First-principles data

rVV10 run on ZnSnS2 (Pmc2_1) finished: density = 3.971 g/cc, average nearest-neighbor distance ⟨d_NN⟩ = 2.393 Å, unit cell dimension a = 3.950 Å, lattice constant b = 4.424 Å, c-axis lattice parameter = 11.88 Å, average distance from the Zn site to its 3 nearest neighbors = 2.303 Å